Simulation summary

Q: What does HSE give for the As(Si)–Al(Si) center in α-quartz silicon dioxide in P3221 (charge -1, spin 1/2, about C1 symmetry, nucleus: Si with 4 O at 1.61 to 1.62 Å, 3.12 Å from the atom with the most spin) (remark: this charge is never the stable one; the isotropic part lacks core polarization)?
A: The principal ²⁹Si hyperfine value (smallest in size) is 0.09 MHz, the principal ²⁹Si hyperfine value (middle in size) is 4.71 MHz and the principal ²⁹Si hyperfine value (largest in size) is 5.23 MHz.

Q: What does HSE give for the V(C)–Al(Si) center in 4H-silicon carbide (4H polytype, charge 0, spin 1/2, on the hexagonal site of C and the quasi-cubic site of Si, about Cs symmetry, nucleus: Si with 3 C at 1.87 to 1.88 Å, with the most spin) (remark: the isotropic part lacks core polarization)?
A: The principal ²⁹Si hyperfine value (smallest in size) is -296 MHz, the principal ²⁹Si hyperfine value (middle in size) is -297 MHz and the principal ²⁹Si hyperfine value (largest in size) is -444 MHz.